Simulation summary

When a Ga dangling bond (backed by three N) near the interface of SiO2 on the polar faces of Al0.25Ga0.75N (0.6 Å into the Al0.25Ga0.75N from interface 1, the metal face, (0001), of Al0.25Ga0.75N against SiO2, total charge 0, reaction: among the atoms of Ga-Cl + H2O, a step that breaks Al-Cl and forms Al-O) is calculated with HSE (remark: one path at one site in one model; a more direct path may be much lower; the reactants have a lower arrangement; not checked against measurements), the forward activation energy is 0.32 eV.

When Ge dangling bond back-bonded to two Ge and one O near the SiO<sub>2</sub>/Ge(001) interface (0.6 Å into the Ge from interface 1, total charge +1, reaction: Ge-H → bare Ge + H in a nearby bond) is calculated with HSE (remark: one path at one site in one model; a carrier stays in the bands, so the reacting atoms have another charge; not checked against measurements), the forward activation energy is 1.88 eV, the reverse energy barrier is 0.58 eV and the total-energy change from initial to final state is 1.30 eV.

When a carbon dangling bond back-bonded to three silicon atoms near the interface of SiO<sub>2</sub> on the polar basal faces of 4H-SiC (model #4) (0.7 Å into the 4H-SiC from interface 2, the C face, (000-1), of 4H-SiC against SiO2, total charge 0, reaction: C• + H2 → C-H + H) is calculated with r2SCAN+rVV10 (remark: one path at one site in one model; the same calculation in HSE06 missed its lab check), the forward activation energy is 0.40 eV, the reverse energy barrier is 0.25 eV and the total-energy change from initial to final state is 0.15 eV.

We ran r²SCAN on a near-interface Ge dangling bond backed by three Ge, HfO<sub>2</sub> on Ge(001) (0.6 Å into the Ge from interface 1, the upper (001) face of Ge against HfO2, total charge 0, reaction: Ge-H → bare Ge + H in a nearby bond) (remark: one path at one site in one model; a route with other bond changes is lower; not checked against measurements) and found that its forward activation energy is 1.84 eV and its reverse energy barrier is 0.70 eV.

We ran HISS on missing O atom near the interface of an Al<sub>2</sub>SiO<sub>5</sub> film on GaN(0001) (3.0 Å into the amorphous Al2SiO5 from interface 1, the Ga face, (0001), of GaN against Al2SiO5, total charge 0, reaction: the O vacancy + H2 → 2 H on its cations) (remark: one path at one site in one model; may include a change elsewhere in the stack; not checked against measurements) and found that its forward activation energy is 0.82 eV, its reverse energy barrier is 1.49 eV and its total-energy change from initial to final state is -0.67 eV.

We ran HISS on V_O near the a-Al<sub>2</sub>O<sub>3</sub>/1L-MoS<sub>2</sub> interface (2.6 Å into the amorphous Al2O3 from interface 2, total charge +1, reaction: H in the O vacancy → the vacancy + H on a nearby anion) (remark: one path at one site in one model; not checked against measurements) and found that its forward activation energy is 2.27 eV, its reverse energy barrier is 0.76 eV and its total-energy change from initial to final state is 1.52 eV.

We ran RPBE on a near-interface Si dangling bond backed by three Si, HfSiO<sub>4</sub> on Si(001) (0.6 Å into the Si from interface 1, the upper (001) face of Si against HfSiO4, total charge 0, reaction: Si-H → H in one of that atom's back bonds) (remark: one path at one site in one model; the same calculation in HSE06 missed its lab check) and found that its forward activation energy is 1.62 eV, its reverse energy barrier is 0.10 eV and its total-energy change from initial to final state is 1.51 eV.

We ran HISS on an O vacancy near the interface of SiO2 on Si0.75Ge0.25(001) strained to Si (2.0 Å into the amorphous SiO2 from interface 1, total charge 0, reaction: Si-Si + HF → Si-F + H-Si) (remark: one path at one site in one model; may include a change elsewhere in the stack; not checked against measurements) and found that its forward activation energy is 1.19 eV, its reverse energy barrier is 2.95 eV and its total-energy change from initial to final state is -1.76 eV.

When near-interface oxygen vacancy in a-La<sub>2</sub>O<sub>3</sub>/a-SiO<sub>2</sub> (5.9 Å into the amorphous SiO2 from interface 1, total charge 0, reaction: Si-Si + H2O → Si-OH + H-Si) is calculated with RPBE (remark: one path at one site in one model; not checked against measurements), the forward activation energy is 1.23 eV, the reverse energy barrier is 2.16 eV and the total-energy change from initial to final state is -0.94 eV.

When an intact Al–Sn bond near the interface of amorphous Al<sub>2</sub>O<sub>3</sub> on a SnO(001) substrate (0.7 Å into the SnO from interface 1, total charge +1, reaction: Al-H-Sn → Al-Sn + H on a nearby anion) is calculated with HISS (remark: one path at one site in one model; not checked against measurements), the forward activation energy is 0.65 eV, the reverse energy barrier is 1.80 eV and the total-energy change from initial to final state is -1.14 eV.

When a Si dangling bond backed by two Si and one Ge near the interface of the HfO<sub>2</sub>/SiO<sub>2</sub> stack on Si<sub>0.5</sub>Ge<sub>0.5</sub>(001) strained to Si (0.5 Å into the Si0.5Ge0.5 from interface 1, the upper (001) face of Si0.5Ge0.5 against SiO2, total charge 0, reaction: Si-H → bare Si + H in a nearby bond) is calculated with r²SCAN (remark: one path at one site in one model; the same calculation in HSE06 missed its lab check), the forward activation energy is 2.44 eV.

We ran r²SCAN on a Ge•(Si₂Ge) dangling bond near the relaxed Si<sub>0.5</sub>Ge<sub>0.5</sub>(001)/SiO<sub>2</sub> boundary (0.5 Å into the Si0.5Ge0.5 from interface 2, total charge +1, reaction: Ge-H + H on an anion → bare Ge + H2) (remark: one path at one site in one model; the same calculation in HSE06 missed its lab check) and found that its forward activation energy is 0.51 eV, its reverse energy barrier is 0.27 eV and its total-energy change from initial to final state is 0.24 eV.

We ran r²SCAN on a dangling bond on a Ge atom back-bonded to two Ge and one Si, near the interface between SiO<sub>2</sub> and unstrained Si<sub>0.25</sub>Ge<sub>0.75</sub>(001) (0.5 Å into the Si0.25Ge0.75 from interface 2, total charge 0, reaction: Ge• + H2O → Ge-OH + H) (remark: one path at one site in one model; the released atom ends up bonded, not free; an end point may not be fully relaxed; more than one step, with one saddle converged; not checked against measurements) and found that its forward activation energy is 1.82 eV.

When an O vacancy near the interface of SiO<sub>2</sub> on polar GaN surfaces (3.0 Å into the amorphous SiO2 from interface 1, the Ga face, (0001), of GaN against SiO2, total charge 0, reaction: among the atoms of Si-Si + a free H atom, a step that breaks Ga-O and forms Si-H) is calculated with HISS (remark: one path at one site in one model; a more direct path may be much lower; the start was held apart, and is no minimum; a doubtful saddle; no saddle lies above both ends; not checked against measurements), the forward activation energy is 0.00 eV.

We ran r2SCAN+rVV10 on a regular Si-O bond near the interface of monoclinic HfO2(001) on amorphous SiO2 (0.6 Å into the amorphous SiO2 from interface 1, total charge 0, reaction: Si-O + HF → Si-F + H-O) (remark: one path at one site in one model; the bonds that change differ from those named; an end point may not be fully relaxed; not checked against measurements) and found that its forward activation energy is 1.60 eV.

When an N vacancy near the interface of pseudomorphic Al0.25Ga0.75N on GaN(0001) (6.0 Å into the Al0.25Ga0.75N from interface 1, the Ga face, (0001), of GaN against Al0.25Ga0.75N, total charge +1, reaction: the N vacancy + H2 → 2 H on its cations) is calculated with HSE (remark: one path at one site in one model; the H2 is bound to the site; not checked against measurements), the forward activation energy is 0.19 eV, the reverse energy barrier is 1.84 eV and the total-energy change from initial to final state is -1.66 eV.

We ran HSE on a Ga DB (Sb_2O back-bonded) near Al<sub>2</sub>O<sub>3</sub>/GaSb(001) with Ga termination (0.2 Å into the GaSb from interface 1, the upper cation-terminated (001) face of GaSb against Al2O3, total charge 0, reaction: Ga• + HF → Ga-F + H) (remark: one path at one site in one model; the released atom ends up bonded, not free; an end point may not be fully relaxed; more than one step, with one saddle converged; the path dips below its start; the reactants have a lower arrangement; not checked against measurements) and found that its forward activation energy is 0.70 eV.